With PET-OMat-S (machine-learned potential), we obtain for the Ca-Hf-Pd compound CaHfPd10 in #191 an elastic constant C44 of 42.45 GPa.